Calculated properties

N2 on the Al/Co-terminated (110) surface of CoAl by optB88-vdW//rev-vdW-DF2 (remark: the same calculation in rev-vdW-DF2 missed its lab check) -> Ead (negative = bound) -0.91 eV, formation energy relative to NH3(g) and H2(g) 0.64 eV
w-Al0.67Sc0.33N:Ga with Ga at 8.33% of cation sites, ε = +1% (biaxial), (0001) film, Al28Sc16Ga4N48 SQS supercell, collective wurtzite-to-wurtzite inversion via the layered-hexagonal geometry by LDA (remark: the same calculation in r2SCAN+rVV10 missed its lab check; real films switch at far lower fields) -> Ec (intrinsic, max. path slope, forward) 15.4 MV/cm, backward-switching intrinsic Ec, from the steepest gradient of the energy–polarization path 15.4 MV/cm
SiCl4 adsorbed on Mo(110), with half a layer of O in threefold hollows (2×1), coverage 0.89 per nm², reacted: split into SiCl3 (on O) and Cl (on Mo), 1 Si-Cl bond opened by r²SCAN+rVV10 (remark: not checked against measurements; other products may be lower) -> reactive adsorption energy from the gas (negative if exothermic) -2.07 eV
OH-terminated amorphous InGaZnO4 (6.9 OH nm⁻²), surface O atom (bonded to 2 Zn, and to Zr of the adsorbate; accepting an H bond from O; 1.7 Å below the adsorbate-free surface's top heavy atom) beside intact adsorbed ZrCl4, coverage 0.86 × 10¹⁴ cm⁻² by r²SCAN ΔSCF on r²SCAN+rVV10 geometries (remark: its lab check passed, but had no case like this; one small patch, and a learned potential made the glass; the surface is metastable, as it has a lower form; a bond of the surface opens) -> O 1s BE (vs. E_vac of the adsorbate-free surface, one-point calibration to experiment) 534.58 eV, O 1s CLS relative to the substrate component 0.04 eV, initial-state term of ΔEB(O 1s) relative to the substrate line -0.07 eV, final-state component of the O 1s CLS (referenced to the substrate line) 0.11 eV
gas-phase dissociative electron attachment e⁻ + EtCpH → C6H7 (SMILES [CH2]C1=CC=CC1) + CH3⁻, parent molecule: 1-ethylcyclopentadiene by ωB97M-V//ωB97X-D3(BJ) (remark: not checked against measurements) -> reaction threshold energy from thermochemistry at 0 K 2.91 eV
gas-phase reaction TaEt4 → TaEt3 + Et by a collision-limit estimate on r²SCAN-D4//PBE0-D3(BJ) (remark: not checked against measurements; a ground state's spin is unsure) -> log10 of the upper-bound first-order rate constant (s⁻¹) in the high-pressure limit at 200 °C -9.9, log10 of the upper-bound first-order rate constant (s⁻¹) in the high-pressure limit at 300 °C -4.7, log10 of the upper-bound first-order rate constant (s⁻¹) in the high-pressure limit at 400 °C -1.2
InP (F-43m) with O on 6.25% of the P sites (1.2×10²¹ cm⁻³), periodic array of neutral dopants, at the undoped r2SCAN+rVV10 lattice, no spin-orbit coupling by HSE06 on r²SCAN geometries (remark: not checked against measurements) -> calculated forbidden energy gap of the dopant-free host 1.393 eV
the aqueous cleavage of the Si-N bond of Si(NH2)(OH)2-N(SiH3)2 (a cluster model of silicon nitride) by HF2⁻, 3 further explicit waters, etchant at 1 mol/L, associative path by ωB97M-V/C-PCM//B3LYP-D4 (remark: this method missed its lab check; the change with temperature is unreliable; probably overstates the barrier, as another protonated group would leave first; ωB97M-V's Si-N barriers are far below those from measured etch rates) -> decadic logarithm of the Eyring–Polanyi rate per bond in s⁻¹ at 80 °C with etchant at 1 mol dm⁻³ 3.5
α-aluminum oxide, germanium substitutional on aluminum (Ge_Al), charge 0, spin 1/2, about C3 symmetry, nucleus: Al with 6 O at 1.85 to 1.97 Å, 3.59 Å from the atom with the most spin, mean of 3 alike by PBEsol on HSE06 geometries (remark: this charge is never the stable one) -> quadrupole coupling constant CQ(²⁷Al) 2.15 MHz, local spin population from Voronoi analysis 0.003 electrons
amorphous In-Zn oxide (In:Zn = 2:1), O atom (bonded to 2 In and 2 Zn; 2.62 Å from the defect) at interstitial H (charge -1; as H on metal; nearest metals In at 1.9 Å, In at 1.9 Å, In at 3.0 Å, In at 3.1 Å and In at 3.4 Å) by LAK on r²SCAN geometries (remark: such values missed their lab check; a learned potential made the glass; the structure isn't a minimum in HSE06; usually not the lowest form at this charge) -> ¹⁷O NMR quadrupolar coupling parameter C_Q -2.57 MHz
gas-phase dissociation ScCl2(OiPr) → ScCl2 + OiPr by PBE0-D3(BJ)//ωB97X-D3(BJ) (remark: not checked against measurements) -> bond strength (BDE, 0 K) 5.08 eV
Ge-doped wurtzite AlN with Ge on 6.25% of cation sites and charge-compensating vacancies on 2.08% of cation sites, zero pressure, one Al44Ge3N48 SQS, single-domain state by r2SCAN (remark: not checked against measurements) -> piezoelectric coefficient e33 1.51 C m⁻², piezoelectric coefficient e31 -0.62 C m⁻², piezoelectric coefficient e15 -0.30 C m⁻², effective piezoelectric stress coefficient e31,f of a clamped film -1.04 C m⁻²